Calculated properties

TiCdInCl₆(11-20) (No. 149), 13.2 Å slab / HSE06 / electron affinity: 3.99 eV